tetragonal (P42/nmc) ZrO2 with La on 3.12% of the cation sites and Nb on 3.12% of the cation sites, stress-free, one quasi-random Zr30LaNbO64 cell by r2SCAN+rVV10 => average effective coordination number of O 3.2, mean O bond length 2.149 Å
Hf0.5Zr0.5O2:La (Pca2₁, 18.8% cation-site substitution, 4.69% of O sites vacant for charge balance), stress-free, one quasi-random Hf13Zr13La6O61 cell by r2SCAN+rVV10 (remark: the polar phase is strongly distorted) => average effective coordination number of O 3.2, mean O bond length 2.157 Å
La,Nb-codoped polar orthorhombic ZrO2 (Pca2₁) with 6.25% La and 6.25% Nb on the cation sites, (001) film at 0% biaxial strain, one quasi-random Zr28La2Nb2O64 cell by r2SCAN+rVV10 => average effective coordination number of O 3.3, mean O bond length 2.143 Å
Hf0.5Zr0.5O2:Al (Pca2₁, 6.25% cation-site substitution, 1.56% of O sites vacant for charge balance), (001) film at +2% biaxial strain, one quasi-random Hf15Zr15Al2O63 cell by r2SCAN+rVV10 => average effective coordination number of O 3.2, mean O bond length 2.118 Å
orthorhombic antipolar Hf0.5Zr0.5O2 (space group No. 61, Pbca) containing calcium on 3.12% of its cation sites and charge-balancing oxygen vacancies on 1.56% of its O sites, clamped to the polar phase's (111) plane at -3% biaxial strain, in its own lowest orientation, one quasi-random Zr16Hf15CaO63 cell by r2SCAN+rVV10 => average effective coordination number of O 3.4, mean O bond length 2.118 Å
(Gd, Si)-codoped HfO2 in the antipolar Pbca structure (6.25% and 3.12% cation substitution, respectively, with compensating vacancies at 1.56% of O sites), stress-free, one quasi-random Hf29Gd2SiO63 cell by r2SCAN+rVV10 => average effective coordination number of O 3.2, mean O bond length 2.104 Å
P42/nmc-phase Hf0.5Zr0.5O2 whose cation sites are 6.25% Ga and whose O sites are 1.56% vacant, the vacancies compensating the dopant, clamped to the polar phase's (001) plane at -3% biaxial strain, in its own lowest orientation, one quasi-random Hf15Zr15Ga2O63 cell by r2SCAN+rVV10 => average effective coordination number of O 3.1, mean O bond length 2.102 Å
polar orthorhombic (Pca21) Hf0.5Zr0.5O2 with Sc on 6.25% of the cation sites and compensating vacancies on 1.56% of the O sites, clamped to the polar phase's (001) plane at +1% biaxial strain, in its own lowest orientation, one quasi-random Hf15Zr15Sc2O63 cell by r2SCAN+rVV10 => average effective coordination number of O 3.4, mean O bond length 2.138 Å